Simulation summary

- 4H-SnS₂, Re atom occupying a Sn lattice site, site fraction 1/8: rVV10 a-axis length 3.749 Å, lattice constant c 11.44 Å, average nearest-neighbor distance at the 6-coordinate dopant site 2.423 Å, atomic volume change ΔΩ/Ω0 -1.950 %
- hexagonal YGaO3 in P63cm, Cd substituting for Y (site 1 of 2), 1 in 6: r2SCAN a-axis length 6.029 Å, lattice constant c 11.69 Å, average nearest-neighbor distance at the 7-coordinate dopant site 2.328 Å, atomic volume change ΔΩ/Ω0 -0.185 %